DFT results

Crystal; Space group; Case; Theory; Remark; Result
BaRhSnGe2; I4mm; -; WC; -; density of states within about 0.2 eV of the Fermi energy 0.365 states/eV per atom
Hg2ZnSeTe2; #44; [100] axis strained uniaxially by -3.6%; CAM-B3LYP; -; mean atomic volume 30.7 Å³/atom
ordered In0.125Ga0.125Al0.75N; #156; -; DFT (PBEsol); doubtful: two programs disagree under PBEsol; κL,c(300 K) 27.34 W/m-K
BaRhO6I; #149; -; DFT (PBEsol); -; formation enthalpy -1.28 eV/atom